We ran r2SCAN on Hf4MnAlB4 (P-6m2) (remark: the magnetic order is undecided) and found that its net moment is 0.00 μB/atom. We ran r2SCAN on the magnesium iridium oxide Mg₂IrO₄ (Pbam, no. 55) (remark: the magnetic order is undecided) and found that its net moment is 0.14 μB/atom.